Computed values

[optB88-vdW//r²SCAN+rVV10] bare Ru(0001), reaction C2H5S* + H2 → C2H6S + H* at a full inhibitor layer of diethyl sulfide (bound by Et2S → C2H5S* + C2H5*; 2.5 per nm²), 1.57 nm² cell (remark: r2SCAN+rVV10 missed its lab check on layers' densities and losses; the reference surface relaxed to a lower form): apparent barrier (transition state vs. separated reactants) = 0.90 eV, reaction energy with the products still adsorbed, referenced to the separated reactants = 0.79 eV, reaction energy including product desorption, relative to the separated reactants = 1.63 eV, desorption energy E_des of the gas-phase product = 0.83 eV
[transition-state theory on optB88-vdW//r²SCAN+rVV10] bare TiN(100) slab, reaction C2F3O2* + H2 → CF3COOH + H* at a full inhibitor layer of CF3COOH (bound by CF3COOH → C2O2F3* + ½ H2; 5.6 per nm²), lateral cell area 1.78 nm², under 10 Pa of gas (remark: r2SCAN+rVV10 missed its lab check on layers' densities and losses; a higher saddle may lie on the way): Arrhenius parameter Ea for the rate constant from the adsorbed state at 250 °C = 1.71 eV, log10 of the first-order rate constant for reaction of the adsorbed species, in s⁻¹, at 250 °C = -7.7, log10(k_rev/s⁻¹) at 250 °C = 12.5, log10 of the reactive sticking coefficient at 250 °C = -24.9
[transition-state theory on r²SCAN+rVV10] bare Cu(111), reaction Ru(dmpd)2 → C14H21Ru* + H* (by C-H scission; Ru(dmpd)2 = bis(2,4-dimethylpentadienyl)ruthenium) at a full inhibitor layer of butanethiol (bound by BuSH → C4H9S* + ½ H2; 6.1 per nm²), 1.48 nm² cell, gas at 10 Pa (remark: not checked against measurements; a surface atom is drawn up, over an unknown barrier; from a constrained structure, not a true saddle; the final products' energy is unknown; with estimated vibrations): log10 of the site-normalized net reaction rate in s⁻¹ at 150 °C, with competing channels neglected = -57.6, log10 of the site-normalized net reaction rate in s⁻¹ at 250 °C, with competing channels neglected = -46.7, log10 of the site-normalized net reaction rate in s⁻¹ at 350 °C, with competing channels neglected = -39.3
[HSE06-D3(BJ)//r²SCAN+rVV10] amorphous HfO2 with 6.7 OH per nm², reaction HfCl4 → HfCl3* + Cl* at a full inhibitor layer of methanethiol (bound by MeSH + OH* → CH3S* + H2O; 3.3 per nm²), 1.19 nm² cell (remark: not checked against measurements; from a constrained structure, not a true saddle; one patch of a glass that a learned potential made; the constraint may raise the top): apparent barrier (transition state vs. separated reactants) = -1.02 eV, activation energy from the adsorbed state = 0.77 eV, inhibitor-induced shift in transition-state energy (inhibited minus uninhibited surface, each at its best site) = 1.35 eV
[transition-state theory on optB88-vdW//r²SCAN+rVV10] amorphous SiO2 with 4.1 OH/nm², reaction O-H* + Ru(EtCp)(dmpd) → O-Ru(EtCp)* + Hdmpd (Ru(EtCp)(dmpd) = (2,4-dimethylpentadienyl)(ethylcyclopentadienyl)ruthenium) at a full inhibitor layer of (dimethylamino)trimethylsilane (bound by SiMe3(NMe2) + H* → SiC3H9* + C2H7N; 2.8 per nm²), less one molecule per cell,, lateral cell area 1.45 nm², under 10 Pa of gas (remark: not checked against measurements; from a constrained structure, not a true saddle; one patch of a glass that a learned potential made; the slab has a lower form; the top may be a constrained point on the way into the layer; with estimated vibrations): log10 of the site-normalized net reaction rate in s⁻¹ at 150 °C, with competing channels neglected = -11.9, log10 of the site-normalized net reaction rate in s⁻¹ at 250 °C, with competing channels neglected = -10.1, log10 of the site-normalized net reaction rate in s⁻¹ at 350 °C, with competing channels neglected = -8.8
[transition-state theory on rev-vdW-DF2//r²SCAN+rVV10] bare tungsten(110), reaction HfCp(NMe2)3 → C11H22HfN3* + H* (by C-H scission; HfCp(NMe2)3 = (cyclopentadienyl)tris(dimethylamido)hafnium) at a full inhibitor layer of hexanethiol (bound by HexSH → C6H13S* + ½ H2; 6.1 per nm²), lateral cell area 1.48 nm², under 10 Pa of gas (remark: not checked against measurements; from a constrained structure, not a true saddle; other bonds change too; the inhibitors move aside, over an unknown barrier; with estimated vibrations): log10 of the first-order rate constant for reaction of the adsorbed species, in s⁻¹, at 250 °C = -108.4
[transition-state theory on ωB97M-V//r²SCAN+rVV10] bare amorphous Al2O3, (1-ethyl-1,4-cyclohexadiene)(ethylbenzene)ruthenium adsorbed, 1.11 nm² cell, gas at 10 Pa (remark: not checked against measurements; crowded by its periodic images; includes a rearrangement of the surface; one patch of a glass that a learned potential made): log10 of the equilibrium fractional coverage of the molecular (non-dissociated) precursor state at 250 °C, ignoring its reactions = 0.0
[transition-state theory on optB88-vdW//r²SCAN+rVV10] H/Si(110) (1 H on each first-layer Si), tricarbonyl(2,3-dimethylbutadiene)ruthenium adsorbed, lateral cell area 1.25 nm², under 10 Pa of gas (remark: not checked against measurements): log10 of the equilibrium fractional coverage of the molecular (non-dissociated) precursor state at 250 °C, ignoring its reactions = -8.6
[r²SCAN+rVV10] amorphous MoO3 slab with a surface OH density of 4.1 per nm², modeling the native oxide on molybdenum, reaction Hf(MeCp)2Me2 → Hf(MeCp)2Me* + Me* (Hf(MeCp)2Me2 = dimethylbis(methylcyclopentadienyl)hafnium), 1.46 nm² supercell (remark: this method missed its lab check on barriers; from a constrained structure, not a true saddle; one patch of a glass that a learned potential made): activation energy from the adsorbed state = 0.92 eV, apparent barrier (transition state vs. separated reactants) = -0.07 eV
[rev-vdW-DF2//r²SCAN+rVV10] hydroxylated h-La2O3(0001) with 10.0 OH nm⁻², reaction [C6H6N]* + HfCl4 → Cl* + [C6H6N]HfCl3 at a full inhibitor layer of aniline (bound by aniline + OH* → C6H6N* + H2O; 3.3 per nm²), 1.20 nm² supercell (remark: not checked against measurements; other bonds change too; the slab has a lower form; the surface has many forms, and lower ones may exist): reaction energy including product desorption, relative to the separated reactants = 0.04 eV
[r²SCAN+rVV10] hydroxylated wurtzite ZnO(0001), with 5.6 bridging OH per nm², reaction [C4H9S]* + Ru(EtCp)2 → EtCp* + [C4H9S]Ru(EtCp) (Ru(EtCp)2 = bis(ethylcyclopentadienyl)ruthenium) at a full inhibitor layer of butanethiol (bound by BuSH + OH* → C4H9S* + H2O; 5.5 per nm²), less one molecule per cell,, 1.44 nm² cell (remark: not checked against measurements; from a constrained structure, not a true saddle; the polar slab has an unscreened field): apparent barrier (transition state vs. separated reactants) = 4.83 eV, activation energy from the adsorbed state = 5.42 eV
[r²SCAN+rVV10] bare molybdenum(110), reaction [C4H9S]* + Si(NCO)4 → NCO* + [C4H9S]Si(NCO)3 at a full inhibitor layer of butanethiol (bound by BuSH → C4H9S* + ½ H2; 5.9 per nm²), 1.54 nm² supercell (remark: not checked against measurements): reaction energy with the products still adsorbed, referenced to the separated reactants = 0.94 eV, reaction energy including product desorption, relative to the separated reactants = 2.32 eV
[transition-state theory on rev-vdW-DF2//r²SCAN+rVV10] bare NiAl(110) slab, butanethiol adsorbed, lateral cell area 0.92 nm², under 10 Pa of gas (remark: not checked against measurements): log10 of the equilibrium fractional coverage of the molecular (non-dissociated) precursor state at 250 °C, ignoring its reactions = -6.2
[r²SCAN+rVV10] (0001)-oriented β-Si3N4 surface functionalized with chlorine at 6.0 atoms/nm² and NH at 6.0 groups/nm², reaction N-H* + RuCp2 → N-Ru(C5H5)* + CpH (RuCp2 = bis(cyclopentadienyl)ruthenium), 1.50 nm² supercell: Bader partial charge on the reacting H atom in the transition-state structure = 0.38 e, Bader partial charge on the reacting Ru atom in the transition-state structure = 0.73 e
[ωB97M-V//r²SCAN+rVV10] a-TiO2 (4.1 OH nm⁻²) bearing O-Mo(CO)3(cht·H)* from O-H* + Mo(cht)(CO)3 → O-Mo(CO)3(cht·H)*, reaction Mo(CO)3(cht·H)* + H2 → MoH(CO)3(cht·H)* + H* (with that H on an atom that held the fragment), 1.46 nm² supercell (remark: not checked against measurements; one patch of a glass that a learned potential made): reaction energy with the products still adsorbed, referenced to the separated reactants = 0.25 eV
[r²SCAN+rVV10] AlN(0001), with NH2 on three in four of the top Al atoms and NH3 on the rest, carrying the product of N-H* + MoO2(acac)2 → N-MoO(OH)(acac)2*, H2 adsorbed, 1.00 nm² supercell (remark: the polar slab has an unscreened field; the precursor's own reaction is doubtful; the reference surface relaxed to a lower form): adsorption-induced change in cell dipole moment, positive with the positive end outward = 0.00 e Å, zero-point energy correction to the adsorption energy = 0.07 eV, ΔS_ads (harmonic, 250 °C, 1 bar) = -83 J/(mol K)